Within harmonic transition-state theory on RPBE//rev-vdW-DF2, the elementary step CH3C(CH2)C(CH3)CHO* + * → CH3C(CH)C(CH3)CHO* + H* on Ru(10-15) is found to have a log10 of the forward rate constant in s⁻¹ (200 °C) of 4.4, a log10 of the forward rate constant in s⁻¹ (300 °C) of 6.0, a log10 of the forward rate constant in s⁻¹ (400 °C) of 7.1 and a log10 of the backward rate constant in s⁻¹ (300 °C, per site at unit coverages) of 11.4.

1,3-CHD* → cyclo[CH2CHCHCHCHCH]* + H* on the Mo(321) surface (chd: 1,3-cyclohexadiene) was studied in harmonic transition-state theory on r2SCAN+rVV10//rev-vdW-DF2 (remark: the same calculation in rev-vdW-DF2 missed its lab check on barriers), where its log10 of the forward rate constant in s⁻¹ (200 °C) equals 8.7, its log10 of the forward rate constant in s⁻¹ (300 °C) equals 9.3, its log10 of the forward rate constant in s⁻¹ (400 °C) equals 9.8, its log10 of the backward rate constant in s⁻¹ (300 °C, per site at unit coverages) equals 3.3 and its log10 of the reaction probability per collision from the gas (300 °C) equals 0.0.